DFT results

| compound | symmetry | case | functional | result |
|---|---|---|---|---|
| Bi₂O₂Te | I4/mmm | (100)-oriented surface, film thickness 7.9 Å | LDA | mean distance to the nearest neighbour 2.340 Å; distance between the film's outermost nuclei 5.904 Å; shortest distance between two atoms 2.086 Å |
| indium gallium aluminum oxide InGa₃Al₄O₁₂ | R3 | - | PBEsol | volume 9.4 Å³ per atom |
| MoReS₃Se | Pmn2₁ | isolated sheet, 2-layer | r²SCAN+rVV10 | density of states within about 0.2 eV of the Fermi level 0.439 states/eV per atom |
| Ti₂HfCN₂ | Immm | - | PET-MAD-S 1.6 (machine-learned potential) | volume 10.5 Å³ per atom |